DFT results

compound & symmetry & method & result & measured \\
\hline
orthorhombic NaScTi2O6 (sodium scandium titanium oxide) & Pmn21 & HSE06 & calculated band gap 4.30 eV & - \\
orthorhombic BaIn2 intermetallic & Imma & r2SCAN & energy of formation -0.66 eV per atom & - \\
orthorhombic Na6Te5 (sodium telluride) & Imm2 & r2SCAN & density 3.66 g/cm³; cohesive energy 2.48 eV/atom & - \\
hexagonal lithium peroxide & P63/mmc & optB86b-vdW & density 2.35 g/cm³; energy above competing phases -43 meV/atom & density = 2.363 g/cm³ (hexagonal) \\